DFT results

Within transition-state theory on r²SCAN+rVV10, tricarbonyl(trimethylenemethane)ruthenium adsorbed on a full inhibitor layer of butylphosphonic acid (bound by BuPO3H2 + OH* → PC4H10O3* + H2O; 0.7 per nm²) on methylated amorphous SiO₂ with 2.8 Si-CH₃/nm² and 1.4 OH/nm² (model of SiOCH) (1.45 nm² cell) (remark: not checked against measurements; one patch of a glass that a learned potential made; the slab may have a lower form; with estimated vibrations) is found to have an Arrhenius parameter E_a of molecular desorption at 250 °C of 0.49 eV, a log10 of the desorption prefactor of the molecularly adsorbed species in s⁻¹ at 250 °C of 17.6, a log10 k_des (k_des in s⁻¹) for desorption of the intact molecule at 150 °C of 11.7 and a log10 k_des (k_des in s⁻¹) for desorption of the intact molecule at 250 °C of 12.8.